Simulation summary

compound  space group  functional  remark  hole effective mass (harmonic mean over directions) [m₀]
RbSr2O6At  R-3, no. 148  r2SCAN  -  2.965
Mg3ZnGe2O8  R-3m  v2-sregTM  doubtful  1.410
NaLiPdF6  P312, no. 149  HSE06  doubtful  5.441
Ba2AlVO6  Fm-3m, no. 225  AM05  -  1.165
SrSbO2Cl  Cmcm  r2SCAN+D3(BJ)-ATM  -  2.521
Cd5HgTe6  P3m1  LDA  -  0.103
Hf2Pt2GeSn  R3m, no. 160  r2SCAN+D3(BJ)-ATM  -  0.352
SrAl2P2  R-3m, no. 166  r2SCAN  -  0.216
K2LiBi  Cmcm, no. 63  MS0  -  1.445
Rb4AuBr3  Cmmm  vdW-DF-cx  doubtful  3.711
MgTl2O2  R-3m, no. 166  r2SCAN+D3(BJ)  -  0.637
Cs2SbO3F  I4mm, no. 107  PBEsol+D3  doubtful: the gap is so narrow that the bands may be inverted  1.481